DFT results

Crystal	System	Theory	Remark	Result
amorphous InGaZnO4 (cooled at 3 K/ps)	Ga atom (bonded to 5 O; 3.17 Å from the defect) at an O vacancy holding one H (charge +1; as H on metal; the missing O was bonded to 3 In and 1 Zn; nearest metals In at 2.1 Å, In at 2.1 Å, In at 2.5 Å, Zn at 2.7 Å and Ga at 3.1 Å)	HSE06 on r2SCAN geometries	such values missed their lab check; a learned potential made the glass	⁷¹Ga C_Q -16.6 MHz
the reaction BOC(CH3)(CHC(CH3)(O))* → acac* + B* on Ir(211)	acac: acetylacetonate	optB88-vdW//rev-vdW-DF2	not checked against measurements	ΔE_rxn (species adsorbed separately) 0.21 eV